a collision-limit estimate on ωB97M(2)//PBE0-D3(BJ) run on gas-phase reaction [YH3]2 → 2 YH3 (remark: not checked against measurements) finished: log10 of an upper bound on the high-pressure rate constant in s⁻¹ (200 °C) = -11.6, log10 of an upper bound on the high-pressure rate constant in s⁻¹ (300 °C) = -6.2, log10 of an upper bound on the high-pressure rate constant in s⁻¹ (400 °C) = -2.4
a collision-limit estimate on CCSD(T)//PBE0-D3(BJ) run on gas-phase reaction Mo(CO)5(NMe3) → Mo(CO)5 + NMe3 (remark: not checked against measurements) finished: log10 of an upper bound on the high-pressure rate constant in s⁻¹ (200 °C) = 2.6, log10 of an upper bound on the high-pressure rate constant in s⁻¹ (300 °C) = 5.3, log10 of an upper bound on the high-pressure rate constant in s⁻¹ (400 °C) = 7.2
a collision-limit estimate on CCSD(T)//PBE0-D3(BJ) run on gas-phase reaction CaCl2 → CaCl + Cl (remark: not checked against measurements) finished: log10 of an upper bound on the high-pressure rate constant in s⁻¹ (200 °C) = -36.4, log10 of an upper bound on the high-pressure rate constant in s⁻¹ (300 °C) = -27.2, log10 of an upper bound on the high-pressure rate constant in s⁻¹ (400 °C) = -20.7
a collision-limit estimate on r2SCAN-D4//PBE0-D3(BJ) run on gas-phase reaction HfCl3Br → HfCl2Br + Cl (remark: not checked against measurements) finished: log10 of an upper bound on the high-pressure rate constant in s⁻¹ (200 °C) = -38.5, log10 of an upper bound on the high-pressure rate constant in s⁻¹ (300 °C) = -28.8, log10 of an upper bound on the high-pressure rate constant in s⁻¹ (400 °C) = -22.0
a collision-limit estimate on CCSD(T)//PBE0-D3(BJ) run on gas-phase reaction ZrCl2(OiPr)2 → ZrCl(OiPr)2 + Cl (remark: not checked against measurements) finished: log10 of an upper bound on the high-pressure rate constant in s⁻¹ (200 °C) = -37.2, log10 of an upper bound on the high-pressure rate constant in s⁻¹ (300 °C) = -27.7, log10 of an upper bound on the high-pressure rate constant in s⁻¹ (400 °C) = -21.1
a collision-limit estimate on r2SCAN-D4//PBE0-D3(BJ) run on the gas-phase reaction [Cu(iPr-fmd)]2 → 2 Cu(iPr-fmd), iPr-fmd: N,N'-diisopropylformamidinato (remark: not checked against measurements; the functionals disagree widely) finished: log10 of an upper bound on the high-pressure rate constant in s⁻¹ (200 °C) = -34.9, log10 of an upper bound on the high-pressure rate constant in s⁻¹ (300 °C) = -25.1, log10 of an upper bound on the high-pressure rate constant in s⁻¹ (400 °C) = -18.3
a collision-limit estimate on ωB97M-V//PBE0-D3(BJ) run on gas-phase reaction TiCl4(py) → TiCl4 + pyridine, py: pyridine (remark: not checked against measurements; at the collision or kT/h limit) finished: log10 of an upper bound on the high-pressure rate constant in s⁻¹ (400 °C) = 13.1
a collision-limit estimate on ωB97M-V//PBE0-D3(BJ) run on the gas-phase reaction AlMe2(hfac) → AlMe2 + hfac, hfac: hexafluoroacetylacetonato (remark: not checked against measurements) finished: log10 of an upper bound on the high-pressure rate constant in s⁻¹ (200 °C) = -43.9, log10 of an upper bound on the high-pressure rate constant in s⁻¹ (300 °C) = -32.6, log10 of an upper bound on the high-pressure rate constant in s⁻¹ (400 °C) = -24.6
a collision-limit estimate on CCSD(T)//PBE0-D3(BJ) run on gas-phase reaction [MoF5]2 → 2 MoF5 (remark: not checked against measurements; a ground state's spin is unsure) finished: log10 of an upper bound on the high-pressure rate constant in s⁻¹ (200 °C) = 5.4, log10 of an upper bound on the high-pressure rate constant in s⁻¹ (300 °C) = 7.9, log10 of an upper bound on the high-pressure rate constant in s⁻¹ (400 °C) = 9.6
a collision-limit estimate on PBE0-D3(BJ) run on gas-phase reaction [InCl2(OH)]2 → 2 InCl2(OH) (remark: not checked against measurements) finished: log10 of an upper bound on the high-pressure rate constant in s⁻¹ (200 °C) = -3.2, log10 of an upper bound on the high-pressure rate constant in s⁻¹ (300 °C) = 0.9, log10 of an upper bound on the high-pressure rate constant in s⁻¹ (400 °C) = 3.8
a collision-limit estimate on PBE0-D3(BJ) run on gas-phase reaction MgClBr → MgCl + Br (remark: not checked against measurements) finished: log10 of an upper bound on the high-pressure rate constant in s⁻¹ (200 °C) = -26.7, log10 of an upper bound on the high-pressure rate constant in s⁻¹ (300 °C) = -19.2, log10 of an upper bound on the high-pressure rate constant in s⁻¹ (400 °C) = -14.0
a collision-limit estimate on PBE0-D3(BJ) run on gas-phase reaction Ga(NMe2)(OiPr)2 → Ga(NMe2)(OiPr) + OiPr (remark: not checked against measurements) finished: log10 of an upper bound on the high-pressure rate constant in s⁻¹ (200 °C) = -19.2, log10 of an upper bound on the high-pressure rate constant in s⁻¹ (300 °C) = -12.3, log10 of an upper bound on the high-pressure rate constant in s⁻¹ (400 °C) = -7.5
a collision-limit estimate on ωB97M(2)//PBE0-D3(BJ) run on gas-phase reaction InH2(iBu) → InH2 + iBu (remark: not checked against measurements) finished: log10 of an upper bound on the high-pressure rate constant in s⁻¹ (200 °C) = -9.9, log10 of an upper bound on the high-pressure rate constant in s⁻¹ (300 °C) = -4.8, log10 of an upper bound on the high-pressure rate constant in s⁻¹ (400 °C) = -1.3
a collision-limit estimate on CCSD(T)//PBE0-D3(BJ) run on gas-phase reaction Mg(EtCp)2 → Mg(EtCp) + EtCp (remark: not checked against measurements) finished: log10 of an upper bound on the high-pressure rate constant in s⁻¹ (200 °C) = -16.5, log10 of an upper bound on the high-pressure rate constant in s⁻¹ (300 °C) = -10.0, log10 of an upper bound on the high-pressure rate constant in s⁻¹ (400 °C) = -5.4
a collision-limit estimate on PBE0-D3(BJ) run on gas-phase reaction WO2(OH)2 → WO2(OH) + OH (remark: not checked against measurements) finished: log10 of an upper bound on the high-pressure rate constant in s⁻¹ (200 °C) = -34.7, log10 of an upper bound on the high-pressure rate constant in s⁻¹ (300 °C) = -25.5, log10 of an upper bound on the high-pressure rate constant in s⁻¹ (400 °C) = -19.0
a collision-limit estimate on ωB97M-V//PBE0-D3(BJ) run on gas-phase reaction AlF3(OH2) → AlF3 + H2O (remark: not checked against measurements) finished: log10 of an upper bound on the high-pressure rate constant in s⁻¹ (200 °C) = 2.9, log10 of an upper bound on the high-pressure rate constant in s⁻¹ (300 °C) = 5.3, log10 of an upper bound on the high-pressure rate constant in s⁻¹ (400 °C) = 6.9
a collision-limit estimate on PBE0-D3(BJ) run on gas-phase reaction [ZrCl4]2 → 2 ZrCl4 (remark: not checked against measurements; at the collision or kT/h limit) finished: log10 of an upper bound on the high-pressure rate constant in s⁻¹ (200 °C) = 13.0
a collision-limit estimate on r2SCAN-D4//PBE0-D3(BJ) run on gas-phase reaction Fe(C6H6)(C4H6) → Fe(C6H6) + butadiene, C4H6: butadiene (remark: not checked against measurements; the functionals disagree widely) finished: log10 of an upper bound on the high-pressure rate constant in s⁻¹ (200 °C) = -9.1, log10 of an upper bound on the high-pressure rate constant in s⁻¹ (300 °C) = -4.0, log10 of an upper bound on the high-pressure rate constant in s⁻¹ (400 °C) = -0.5
a collision-limit estimate on PBE0-D3(BJ) run on the gas-phase reaction CuCl(C2Me2) → CuCl + butyne, C2Me2: 2-butyne, butyne: 2-butyne (remark: not checked against measurements) finished: log10 of an upper bound on the high-pressure rate constant in s⁻¹ (200 °C) = -1.9, log10 of an upper bound on the high-pressure rate constant in s⁻¹ (300 °C) = 1.4, log10 of an upper bound on the high-pressure rate constant in s⁻¹ (400 °C) = 3.7
a collision-limit estimate on ωB97M-V//PBE0-D3(BJ) run on the gas-phase reaction In(allyl)3 → In(allyl)2 + allyl (remark: not checked against measurements) finished: log10 of an upper bound on the high-pressure rate constant in s⁻¹ (200 °C) = -1.4, log10 of an upper bound on the high-pressure rate constant in s⁻¹ (300 °C) = 2.3, log10 of an upper bound on the high-pressure rate constant in s⁻¹ (400 °C) = 4.9
a collision-limit estimate on r2SCAN-D4//PBE0-D3(BJ) run on gas-phase reaction SiCpMe3 → SiCpMe2 + Me (remark: not checked against measurements) finished: log10 of an upper bound on the high-pressure rate constant in s⁻¹ (200 °C) = -20.2, log10 of an upper bound on the high-pressure rate constant in s⁻¹ (300 °C) = -13.4, log10 of an upper bound on the high-pressure rate constant in s⁻¹ (400 °C) = -8.7
a collision-limit estimate on ωB97M-V//PBE0-D3(BJ) run on gas-phase reaction SnF3(OH) → SnF3 + OH (remark: not checked against measurements) finished: log10 of an upper bound on the high-pressure rate constant in s⁻¹ (200 °C) = -21.8, log10 of an upper bound on the high-pressure rate constant in s⁻¹ (300 °C) = -14.9, log10 of an upper bound on the high-pressure rate constant in s⁻¹ (400 °C) = -10.2
a collision-limit estimate on CCSD(T)//PBE0-D3(BJ) run on gas-phase reaction AlMe2Cl(NMe3) → AlMe2Cl + NMe3 (remark: not checked against measurements) finished: log10 of an upper bound on the high-pressure rate constant in s⁻¹ (200 °C) = 3.8, log10 of an upper bound on the high-pressure rate constant in s⁻¹ (300 °C) = 6.4, log10 of an upper bound on the high-pressure rate constant in s⁻¹ (400 °C) = 8.1
a collision-limit estimate on ωB97M-V//PBE0-D3(BJ) run on gas-phase reaction WCl(OiPr)5 → WCl(OiPr)4 + OiPr (remark: not checked against measurements) finished: log10 of an upper bound on the high-pressure rate constant in s⁻¹ (200 °C) = -12.7, log10 of an upper bound on the high-pressure rate constant in s⁻¹ (300 °C) = -6.8, log10 of an upper bound on the high-pressure rate constant in s⁻¹ (400 °C) = -2.6
a collision-limit estimate on CCSD(T)//PBE0-D3(BJ) run on gas-phase reaction Si(OMe)3(dmae) → Si(OMe)3 + dmae, dmae: 2-dimethylaminoethoxo (remark: not checked against measurements) finished: log10 of an upper bound on the high-pressure rate constant in s⁻¹ (200 °C) = -37.6, log10 of an upper bound on the high-pressure rate constant in s⁻¹ (300 °C) = -27.3, log10 of an upper bound on the high-pressure rate constant in s⁻¹ (400 °C) = -20.1
a collision-limit estimate on r2SCAN-D4//PBE0-D3(BJ) run on gas-phase reaction ZnH(OH) → Zn(OH) + H (remark: not checked against measurements) finished: log10 of an upper bound on the high-pressure rate constant in s⁻¹ (200 °C) = -20.3, log10 of an upper bound on the high-pressure rate constant in s⁻¹ (300 °C) = -13.9, log10 of an upper bound on the high-pressure rate constant in s⁻¹ (400 °C) = -9.3
a collision-limit estimate on ωB97M(2)//PBE0-D3(BJ) run on the gas-phase reaction GaHCl2 → GaHCl + Cl (remark: not checked against measurements) finished: log10 of an upper bound on the high-pressure rate constant in s⁻¹ (200 °C) = -29.9, log10 of an upper bound on the high-pressure rate constant in s⁻¹ (300 °C) = -21.7, log10 of an upper bound on the high-pressure rate constant in s⁻¹ (400 °C) = -16.0
a collision-limit estimate on PBE0-D3(BJ) run on the gas-phase reaction Rh(Me-amd)3 → Rh(Me-amd)2 + Me-amd, Me-amd: N,N'-dimethylacetamidinato (remark: not checked against measurements) finished: log10 of an upper bound on the high-pressure rate constant in s⁻¹ (200 °C) = -4.8, log10 of an upper bound on the high-pressure rate constant in s⁻¹ (300 °C) = -0.2, log10 of an upper bound on the high-pressure rate constant in s⁻¹ (400 °C) = 2.9
a collision-limit estimate on ωB97M-V//PBE0-D3(BJ) run on gas-phase reaction InMe2(Me-amd) → InMe2 + Me-amd, Me-amd: N,N'-dimethylacetamidinato (remark: not checked against measurements) finished: log10 of an upper bound on the high-pressure rate constant in s⁻¹ (200 °C) = -19.2, log10 of an upper bound on the high-pressure rate constant in s⁻¹ (300 °C) = -12.4, log10 of an upper bound on the high-pressure rate constant in s⁻¹ (400 °C) = -7.5
a collision-limit estimate on r2SCAN-D4//PBE0-D3(BJ) run on gas-phase reaction GeH2(NH3) → GeH2 + NH3 (remark: not checked against measurements) finished: log10 of an upper bound on the high-pressure rate constant in s⁻¹ (200 °C) = 5.2, log10 of an upper bound on the high-pressure rate constant in s⁻¹ (300 °C) = 7.2, log10 of an upper bound on the high-pressure rate constant in s⁻¹ (400 °C) = 8.6
a collision-limit estimate on ωB97M-V//PBE0-D3(BJ) run on gas-phase reaction Co(Me-amd)2 → Co(Me-amd) + Me-amd, Me-amd: N,N'-dimethylacetamidinato (remark: not checked against measurements; a ground state's spin is unsure) finished: log10 of an upper bound on the high-pressure rate constant in s⁻¹ (200 °C) = -24.3, log10 of an upper bound on the high-pressure rate constant in s⁻¹ (300 °C) = -16.6, log10 of an upper bound on the high-pressure rate constant in s⁻¹ (400 °C) = -11.2
a collision-limit estimate on PBE0-D3(BJ) run on gas-phase reaction SnH2Cl2 → SnHCl2 + H (remark: not checked against measurements) finished: log10 of an upper bound on the high-pressure rate constant in s⁻¹ (200 °C) = -14.6, log10 of an upper bound on the high-pressure rate constant in s⁻¹ (300 °C) = -9.1, log10 of an upper bound on the high-pressure rate constant in s⁻¹ (400 °C) = -5.2